When a neutral Ir vacancy defect in orthorhombic Ir-Au-Zn compound Ir2AuZn4 (space group Cmmm) (28-atom cell) is calculated with HSE06 hybrid DFT, the mean density of states in a window of roughly ±0.4 eV centred on EF is 0.216 states/eV per atom. When the (110) surface of Mg2NbPd3 (space group P4/mmm) (10.3 Å film) is calculated with SG4 (remark: doubtful), the mean density of states in a window of roughly ±0.2 eV centred on EF is 0.515 states/eV per atom. We ran DFT (PBEsol) on a (010)-oriented surface of orthorhombic cerium silicide CeSi (space group Pnma) (3.8 Å film) and found that its surface energy γ is 1.3 J/m². We ran BEEF-vdW on a (001)-oriented surface of orthorhombic Pb5Se4Te (space group Immm) (10.9 Å film) (remark: doubtful: the gap is so narrow that the bands may be crossed or inverted) and found that its theoretical Eg is 0.1 eV. When Sr2Co3O5 (space group Immm) is calculated with OFR2, the theoretical Eg is 0.0 eV. When a (110)-oriented surface of tetragonal Cr-Ni-Zn compound CrNi5Zn4 (space group P4/mmm) (5.5 Å film) is calculated with r2SCAN meta-GGA, the net magnetic moment μ is 0.4 μB/atom. We ran DFT (PBEsol) on orthorhombic Tb2B2C3 (space group Cmmm) and found that its atomic volume is 11 Å³/atom. When tetragonal Hf-Ta-Au compound Hf2TaAu (space group P4/mmm) is calculated with r2SCAN meta-GGA, the mean density of states in a window of roughly ±0.4 eV centred on EF is 0.822 states/eV per atom.